First-principles data

AcPdSb (space group F-43m); DFT-r2SCAN (remark: the crystal is unstable); energy needed to release solid antimony 1.32 eV per Sb atom